{"formula": "Ag2CuTaS4", "sg": "Pmn21, orthorhombic", "xc": "r2SCAN shifted to the HSE06 gap", "refractive index at long wavelengths": 2.77, "electronic permittivity": 7.67, "refractive index at 589 nm": 3.20, "birefringence at long wavelengths": 0.128, "birefringence at 589 nm": 0.242, "onset of direct absorption at 1 per μm [eV]": 2.54}
{"formula": "C4H3Cl2NS", "sg": "P21/c, monoclinic", "xc": "r2SCAN+rVV10", "electrons per atom (filled shells, C 2p)": 2.6, "band centre from the valence band top (filled shells, C 2p) [eV]": -5.13, "electrons per atom (filled shells, H 1s)": 0.7, "band centre from the valence band top (filled shells, H 1s) [eV]": -5.94, "electrons per atom (filled shells, N 2p)": 3.6, "band centre from the valence band top (filled shells, N 2p) [eV]": -3.67}
{"formula": "Ca2MgRhO6", "sg": "P21/c, monoclinic", "xc": "r²SCAN", "electrons per atom (filled shells, Rh 4d)": 6.4, "band centre from the valence band top (filled shells, Rh 4d) [eV]": -4.85, "electrons per atom (filled shells, O 2p)": 5.1, "band centre from the valence band top (filled shells, O 2p) [eV]": -2.15}
{"formula": "La2AgAl3", "sg": "P63/mmc", "xc": "r²SCAN", "states at the Fermi level per eV per atom of its element (La 5d)": 0.80, "states at the Fermi level per eV per atom of its element (La 4f)": 0.086, "states at the Fermi level per eV per atom of its element (Ag 4d)": 0.079, "states at the Fermi level per eV per atom of its element (Al 3p)": 0.29}